Calculated properties

GGA-PBEsol predicts that Hf2CSb (P63/mmc, hexagonal) has a bulk modulus K of 154 GPa.
PET-OMat-S (machine-learned potential) predicts that Pd2Pt (Cmcm, orthorhombic) has a lowest ω_opt(Γ) (< 0 if imaginary) of 100.9 cm⁻¹.
rVV10 gives HfTeSe (C2/m, monoclinic) (-0.75% (100) biaxial strain) a cell volume per atom of 28.5 Å³/atom.
DFT-LDA gives PbMgSe2 (Pmn21, orthorhombic) (remark: without LO-TO splitting) a highest Γ-point phonon frequency of 301 cm⁻¹.
M05-2X predicts that Ga2SrSiN4 (I-42m, tetragonal) (at the lattice parameters of CaGa2SiN4) has a calculated minimum direct band gap of 6.508 eV.
PET-MAD-S 1.6 (machine-learned potential) predicts that Sn2GeSeS2 (Cm, monoclinic) (remark: doubtful: it relaxed to a cell whose proportions differ from the given one's by over 8%) has a cell volume per atom of 25.3 Å³/atom.
r²SCAN predicts that Ag2KPO4 (I-42m, tetragonal) has an electron effective mass of 0.42 m_e.
PET-OMAD-S (machine-learned potential) predicts that VTa4NbC6 (P-3m1) has a bulk modulus K of 296 GPa.
HISS predicts that SnGeO2 (P4/nmm) (+2% uniaxial strain along [100], other dimensions held) has a calculated minimum direct band gap of 2.952 eV.
AFQMC predicts that AlZnPS (R3m, rhombohedral) has an energy of cohesion of 3.764 eV per atom.
DFT-LDA predicts that In3AuPd2 (P-3m1, trigonal) has a ΔH_f of -0.39 eV per atom.
AM05+U gives AlCrCu2O4 (C2/m, monoclinic) a total magnetic moment per atom of 0.00 μB per atom.
mBEEF predicts that NiCo2Si6 (P-3m1, trigonal) has a cell volume per atom of 12.4 Å³/atom.
PET-OMat-S (machine-learned potential) predicts that CdRb2GeSe4 (I-42m, tetragonal) has a bulk modulus K of 18 GPa.
vdW-DF-C09 gives SrCaO2 (R-3m) a ΔH_f of -3.31 eV per atom.
r²SCAN predicts that Rb3Ag3Sb2 (R-3m) has a cell volume per atom of 34.0 Å³/atom.
r²SCAN gives GaAl2Cu3S6 (C2/m, monoclinic) a highest phonon frequency at q = 0 for the cell used in the calculation of 459.4 cm⁻¹ and a mixing enthalpy with respect to R-3m CuGaS2 and R-3m CuAlS2 of 1.350 meV per atom.
PET-MAD-S 1.6 (machine-learned potential) predicts that AgAlSSe (I212121) (remark: without LO-TO splitting) has a highest Γ-point phonon frequency of 419 cm⁻¹.
GGA-PBEsol predicts that MgCd2AsClI2 (Pm) (on the lattice of MgZn2AsClI2) has a lowest ω_opt(Γ) (< 0 if imaginary) of 10.75 cm⁻¹.
HSE gives TlBiTe2 (R3m) a calculated minimum direct band gap of 0.930 eV.
PET-OMAD-S+D3(BJ) (machine-learned potential) predicts that Cd3STe2 (Imm2, orthorhombic) (-1% (001) biaxial strain) (remark: without LO-TO splitting) has a highest Γ-point phonon frequency of 281 cm⁻¹.
GGA-PBEsol gives AlFeCr2 (Pmmm, orthorhombic) (-1.2% (001) biaxial strain) (remark: doubtful; without LO-TO splitting) a highest Γ-point phonon frequency of 439 cm⁻¹.
HSE gives ordered Cd0.5Zn0.25Hg0.25Te (Pm, monoclinic) a cell volume per atom of 33.7 Å³/atom.
PET-OMat-S (machine-learned potential) gives magnesium sulfate (MgSO4) (I-4, tetragonal) (uniaxial strain ε = -1% along [001]) an E(ε) − E(0) of 0.104 meV per atom and a uniaxial stress (tension positive) of -0.182 GPa.